First-principles data

With DFT (r2SCAN), we obtain for an O atom (of a hydroxyl; neighbours Zn at 1.93 Å (which has 5 O), In at 2.10 Å (6 O); H at 0.973 Å; 0.97 Å from the defect) at interstitial H (charge +1; as a hydroxyl; nearest metals Zn at 2.6 Å, Ga at 2.8 Å, In at 2.8 Å, In at 2.8 Å and Ga at 2.9 Å) in amorphous phase of In-Ga-Zn-O with 2:1:3 cation stoichiometry (remark: not checked against measurements; a learned potential made the glass; includes a lasting rearrangement of the glass; without the cell's charged background, about 0.2 eV higher per unit of positive charge; with the core hole its sign may differ) an initial-state O 1s binding energy relative to the average for oxygen in the defect-free film of -0.22 eV and an O 1s binding energy shift in the initial-state approximation, relative to the same atom without the defect of -0.13 eV. Calculations on an O atom (bonded to 3 Ga and 1 Zn; 2.68 Å from the defect) at interstitial H (charge -1; as H on metal; nearest metals Ga at 1.6 Å, Ga at 2.4 Å, Zn at 3.0 Å, Zn at 3.2 Å and Zn at 3.3 Å) in amorphous Ga-Zn-O with Ga:Zn = 1:2 with DFT (r2SCAN) (remark: not checked against measurements; a learned potential made the glass; usually not the lowest form at this charge; includes a lasting rearrangement of the glass; without the cell's charged background, about 0.2 eV higher per unit of positive charge; with the core hole its sign may differ) yield an initial-state O 1s binding energy relative to the average for oxygen in the defect-free film of 0.82 eV and an O 1s binding energy shift in the initial-state approximation, relative to the same atom without the defect of 0.03 eV. With DFT (r2SCAN), we obtain for an O atom (bonded to 2 In and 2 Zn; 3.16 Å from the defect) at an O vacancy holding two H (charge 0; as two H on metals; the missing O was bonded to 2 In and 2 Zn; nearest metals In at 2.1 Å, Zn at 2.2 Å, Zn at 2.4 Å, In at 2.8 Å and Zn at 3.0 Å) in amorphous In-Zn-O with In:Zn = 1:2 (remark: not checked against measurements; a learned potential made the glass; includes a lasting rearrangement of the glass; with the core hole its sign may differ) an initial-state O 1s binding energy relative to the average for oxygen in the defect-free film of 0.19 eV and an O 1s binding energy shift in the initial-state approximation, relative to the same atom without the defect of 0.13 eV. With DFT (r2SCAN), we obtain for an O atom (bonded to 1 In, 1 Ga and 2 Zn; 2.60 Å from the defect) at interstitial H (charge +1; as a hydroxyl; nearest metals In at 2.4 Å, In at 2.4 Å, Ga at 2.4 Å, Zn at 2.6 Å and Zn at 3.2 Å) in amorphous phase of In-Ga-Zn-O with 3:1:2 cation stoichiometry (remark: not checked against measurements; a learned potential made the glass; without the cell's charged background, about 0.2 eV higher per unit of positive charge; with the core hole its sign may differ) an initial-state O 1s binding energy relative to the average for oxygen in the defect-free film of 0.18 eV and an O 1s binding energy shift in the initial-state approximation, relative to the same atom without the defect of 0.07 eV.